DFT results

1. Rh in Fm3̄m, (111) cleavage through a layer of substitutional Mn on Rh sites, 4.0 Mn per nm² or 1 per 4 primitive cells of the plane, neutral cell, cut between atomic planes 2.19 Å apart: r2SCAN (remark: not checked against measurements; r2SCAN probably overstates the clean faces' magnetism) change in the work of rigid separation from the pure host value, per manganese atom -0.16 eV, theoretical cohesive strength for rigid-block separation 32.9 GPa, relative change in peak traction with respect to the pure crystal -4.8 %